Simulation summary

1. cubic Na$_2$MnO$_4$ (Fd$\bar{3}$m): constrained RPA (on PBEsol's bands without spin) repulsion U in the frontier d bands by constrained RPA 4.2 eV, Hund's coupling J in the frontier d bands by constrained RPA 0.32 eV, ratio U/W of the frontier d bands by constrained RPA 5.38, ratio of the cost of moving an electron between two ions to its orbitals' spread by hopping 3.70
2. Ca2FeO4 (P21/c): constrained RPA (on PBEsol's bands without spin) repulsion U in the frontier d bands by constrained RPA 2.4 eV, Hund's coupling J in the frontier d bands by constrained RPA 0.33 eV, ratio U/W of the frontier d bands by constrained RPA 0.50, ratio of the cost of moving an electron between two ions to its orbitals' spread by hopping 1.50
3. cubic K$_2$NaMoF$_6$ (Fm$\bar{3}$m), bands: r2scan: constrained RPA (on r2SCAN's bands without spin) repulsion U in the frontier d bands by constrained RPA 6.2 eV, Hund's coupling J in the frontier d bands by constrained RPA 0.38 eV, ratio U/W of the frontier d bands by constrained RPA 39.23, ratio of the cost of moving an electron between two ions to its orbitals' spread by hopping 47.32
4. monoclinic MnSbF$_8$ (C2), bands: r2scan: constrained RPA (on r2SCAN's bands without spin) repulsion U in the frontier d bands by constrained RPA 6.5 eV, Hund's coupling J in the frontier d bands by constrained RPA 0.47 eV, ratio U/W of the frontier d bands by constrained RPA 3.23
5. RaVHO2 (Cmcm), bands: r2scan: constrained RPA (on r2SCAN's bands without spin) repulsion U in the frontier d bands by constrained RPA 3.1 eV, Hund's coupling J in the frontier d bands by constrained RPA 0.35 eV, ratio U/W of the frontier d bands by constrained RPA 0.92, ratio of the cost of moving an electron between two ions to its orbitals' spread by hopping 1.69
6. orthorhombic Li$_2$CuO$_2$ (Immm): constrained RPA (on PBEsol's bands without spin) repulsion U in the frontier d bands by constrained RPA 3.5 eV, ratio U/W of the frontier d bands by constrained RPA 3.11, ratio of the cost of moving an electron between two ions to its orbitals' spread by hopping 4.27
7. KCuAlF6 (P4mm): constrained RPA (on PBEsol's bands without spin) repulsion U in the frontier d bands by constrained RPA 8.5 eV, Hund's coupling J in the frontier d bands by constrained RPA 0.60 eV, ratio U/W of the frontier d bands by constrained RPA 2.88, ratio of the cost of moving an electron between two ions to its orbitals' spread by hopping 4.36
8. orthorhombic Cs$_2$MnF$_5$ (Cmc2$_1$), bands: r2scan: constrained RPA (on r2SCAN's bands without spin) repulsion U in the frontier d bands by constrained RPA 6.5 eV, Hund's coupling J in the frontier d bands by constrained RPA 0.46 eV, ratio U/W of the frontier d bands by constrained RPA 2.83, ratio of the cost of moving an electron between two ions to its orbitals' spread by hopping 15.08
9. rhombohedral LiRuO$_3$ (R$\bar{3}$): constrained RPA (on PBEsol's bands without spin) repulsion U in the frontier d bands by constrained RPA 2.6 eV, Hund's coupling J in the frontier d bands by constrained RPA 0.25 eV, ratio U/W of the frontier d bands by constrained RPA 1.48, ratio of the cost of moving an electron between two ions to its orbitals' spread by hopping 1.60
10. monoclinic KPdF$_4$ (C2/c), bands: r2scan: constrained RPA (on r2SCAN's bands without spin) repulsion U in the frontier d bands by constrained RPA 4.1 eV, Hund's coupling J in the frontier d bands by constrained RPA 0.38 eV, ratio U/W of the frontier d bands by constrained RPA 1.78, ratio of the cost of moving an electron between two ions to its orbitals' spread by hopping 2.71
11. Ca2FeSbO6 (P21/c): constrained RPA (on PBEsol's bands without spin) repulsion U in the frontier d bands by constrained RPA 3.3 eV, Hund's coupling J in the frontier d bands by constrained RPA 0.43 eV, ratio U/W of the frontier d bands by constrained RPA 1.57, ratio of the cost of moving an electron between two ions to its orbitals' spread by hopping 4.27
12. cubic K$_2$MnCl$_6$ (Fm$\bar{3}$m): constrained RPA (on PBEsol's bands without spin) repulsion U in the frontier d bands by constrained RPA 3.4 eV, Hund's coupling J in the frontier d bands by constrained RPA 0.39 eV, ratio U/W of the frontier d bands by constrained RPA 9.13, ratio of the cost of moving an electron between two ions to its orbitals' spread by hopping 11.51
13. monoclinic K$_2$AgF$_4$, bands: r2scan: constrained RPA (on r2SCAN's bands without spin) repulsion U in the frontier d bands by constrained RPA 5.0 eV, ratio U/W of the frontier d bands by constrained RPA 36.89, ratio of the cost of moving an electron between two ions to its orbitals' spread by hopping 46.73
14. orthorhombic MgRhF$_7$ (Imma): constrained RPA (on PBEsol's bands without spin) repulsion U in the frontier d bands by constrained RPA 4.5 eV, Hund's coupling J in the frontier d bands by constrained RPA 0.24 eV, ratio U/W of the frontier d bands by constrained RPA 10.25, ratio of the cost of moving an electron between two ions to its orbitals' spread by hopping 11.04
15. tetragonal ScCrO$_4$ (I4$_1$/amd), bands: r2scan: constrained RPA (on r2SCAN's bands without spin) repulsion U in the frontier d bands by constrained RPA 3.2 eV, Hund's coupling J in the frontier d bands by constrained RPA 0.37 eV, ratio U/W of the frontier d bands by constrained RPA 2.71, ratio of the cost of moving an electron between two ions to its orbitals' spread by hopping 3.33
16. tetragonal VMoO$_5$ (P4/nmm), bands: r2scan: constrained RPA (on r2SCAN's bands without spin) repulsion U in the frontier d bands by constrained RPA 2.7 eV, ratio U/W of the frontier d bands by constrained RPA 1.91, ratio of the cost of moving an electron between two ions to its orbitals' spread by hopping 1.91
17. hematite (Fe$_2$O$_3$): constrained RPA (on PBEsol's bands without spin) repulsion U in the frontier d bands by constrained RPA 4.4 eV, Hund's coupling J in the frontier d bands by constrained RPA 0.52 eV, ratio U/W of the frontier d bands by constrained RPA 1.25, ratio of the cost of moving an electron between two ions to its orbitals' spread by hopping 2.95
18. tolbachite (CuCl$_2$): constrained RPA (on PBEsol's bands without spin) repulsion U in the frontier d bands by constrained RPA 2.7 eV, ratio U/W of the frontier d bands by constrained RPA 3.30, ratio of the cost of moving an electron between two ions to its orbitals' spread by hopping 3.28
19. tetragonal NeVOF$_2$ (P4mm), bands: r2scan: constrained RPA (on r2SCAN's bands without spin) repulsion U in the frontier d bands by constrained RPA 6.2 eV, Hund's coupling J in the frontier d bands by constrained RPA 0.44 eV, ratio U/W of the frontier d bands by constrained RPA 1.14, ratio of the cost of moving an electron between two ions to its orbitals' spread by hopping 4.29
20. cubic ZrNbF$_6$ (Fm$\bar{3}$m): constrained RPA (on PBEsol's bands without spin) repulsion U in the frontier d bands by constrained RPA 3.2 eV, Hund's coupling J in the frontier d bands by constrained RPA 0.32 eV, ratio U/W of the frontier d bands by constrained RPA 4.87, ratio of the cost of moving an electron between two ions to its orbitals' spread by hopping 5.30
21. rhombohedral LiNiBr$_3$ (R3c), bands: r2scan: constrained RPA (on r2SCAN's bands without spin) repulsion U in the frontier d bands by constrained RPA 2.4 eV, Hund's coupling J in the frontier d bands by constrained RPA 0.39 eV, ratio U/W of the frontier d bands by constrained RPA 1.72, ratio of the cost of moving an electron between two ions to its orbitals' spread by hopping 1.83
22. tetragonal V$_4$Se$_4$S$_5$I$_4$ (P4/nmm), bands: r2scan: constrained RPA (on r2SCAN's bands without spin) repulsion U in the frontier d bands by constrained RPA 1.6 eV, ratio U/W of the frontier d bands by constrained RPA 2.89, ratio of the cost of moving an electron between two ions to its orbitals' spread by hopping 2.41
23. tetragonal Cs$_2$VBr$_6$ (I4/mmm), bands: r2scan: constrained RPA (on r2SCAN's bands without spin) repulsion U in the frontier d bands by constrained RPA 3.3 eV, Hund's coupling J in the frontier d bands by constrained RPA 0.40 eV, ratio U/W of the frontier d bands by constrained RPA 10.26, ratio of the cost of moving an electron between two ions to its orbitals' spread by hopping 7.63
24. KMnSbCl6 (P312): constrained RPA (on PBEsol's bands without spin) repulsion U in the frontier d bands by constrained RPA 4.2 eV, Hund's coupling J in the frontier d bands by constrained RPA 0.47 eV, ratio U/W of the frontier d bands by constrained RPA 5.03, ratio of the cost of moving an electron between two ions to its orbitals' spread by hopping 25.78